DFT results

r2SCAN+rVV10 gives CsLuCl4 (P2/c) a calculated density of 3.62 g cm⁻³, an energy above the convex hull of competing phases of 67 meV/atom and a crystal binding energy relative to isolated atoms of 4.31 eV atom⁻¹.
Experiment gives LiAlO2 (R-3m) a density of 3.401 g/cm³ (α). DFT (r2SCAN) predicts that alpha-LiAlO2 has a calculated density of 3.42 g cm⁻³, an energy above the convex hull of competing phases of -83 meV/atom and a crystal binding energy relative to isolated atoms of 5.68 eV atom⁻¹.
HSEsol predicts that BaErCuSe3 (Cmcm) has a calculated density of 6.79 g cm⁻³ and an energy above the convex hull of competing phases of -59 meV/atom.
DFT (r2SCAN) gives Na9Ba4O (R3) a calculated density of 2.07 g cm⁻³, an energy above the convex hull of competing phases of 28 meV/atom, a crystal binding energy relative to isolated atoms of 1.87 eV atom⁻¹ and an electronic DOS g(EF) of 0.65 per eV per atom.
DFT (r2SCAN) predicts that Mn4Fe5Co (P4/nmm) has a calculated density of 7.48 g cm⁻³, a crystal binding energy relative to isolated atoms of 4.11 eV atom⁻¹ and an electronic DOS g(EF) of 0.63 per eV per atom.
DFT (r2SCAN) predicts that HfSiS (P4/nmm) (no spin) has a calculated density of 7.94 g cm⁻³, a crystal binding energy relative to isolated atoms of 5.92 eV atom⁻¹ and an electronic DOS g(EF) of 0.12 per eV per atom.
DFT-PBE gives KMnCr2Te3 (P2_1/m) a calculated density of 5.47 g cm⁻³ and a crystal binding energy relative to isolated atoms of 3.25 eV atom⁻¹.
DFT-PBE predicts that KNa2CuO2 (I4mm) has a calculated density of 2.84 g cm⁻³, an energy above the convex hull of competing phases of -4 meV/atom and a crystal binding energy relative to isolated atoms of 3.24 eV atom⁻¹.
r2SCAN+rVV10 predicts that Co(IO3)3 (R-3) has a calculated density of 4.84 g cm⁻³, an energy above the convex hull of competing phases of 154 meV/atom and a crystal binding energy relative to isolated atoms of 3.06 eV atom⁻¹.
DFT (r2SCAN) predicts that YCoGe (Pnma) has a calculated density of 6.83 g cm⁻³, an energy above the convex hull of competing phases of 22 meV/atom, a crystal binding energy relative to isolated atoms of 4.87 eV atom⁻¹ and an electronic DOS g(EF) of 0.46 per eV per atom.
DFT (r2SCAN) gives CuMnO3 (Pnma) a calculated density of 5.51 g cm⁻³, a crystal binding energy relative to isolated atoms of 4.55 eV atom⁻¹ and an electronic DOS g(EF) of 0.296 per eV per atom.
DFT (r2SCAN) gives Cs2Sc2Sn3O10 (C2/m) a calculated density of 5.77 g cm⁻³, an energy above the convex hull of competing phases of -19 meV/atom and a crystal binding energy relative to isolated atoms of 5.23 eV atom⁻¹.